crystal, system, method, remark, result
Y3Si5 on GaN(000-1), -, r2SCAN with HSE06 band edges, this method failed its lab check, electron barrier -0.69 eV; hole barrier 3.85 eV
Ag(111) on ZrN(110), -, r2SCAN+rVV10, -, work of separation 2.28 J/m²; work of adhesion (at most twice the metal's surface energy) 2.28 J/m²; contact angle 33 degrees; spacing 2.37 Å
"Ga impurity on a mixed (Ge,Si) site at the interface between Ti5Si3(0001) and Si0.5Ge0.5(111)", areal density 1.88 × 10¹⁴ cm⁻², DFT-r2SCAN, another sort of site lies lower; the contact is strongly strained; an idealized interface; this method failed its lab check, segregation energy (from the interior of Si0.5Ge0.5) -0.77 eV; segregation energy (from the interior of Ti5Si3) -0.96 eV; partition energy (inside Ti5Si3 less inside Si0.5Ge0.5) 0.19 eV
BaMgF4(010) [Cmc2_1] covered by AgAlO2(10-10) [P6_3/mmc], -, r2SCAN+rVV10, -, work of separation 0.65 J/m²; shortest distance across 2.21 Å; interface dipole 1.03 eV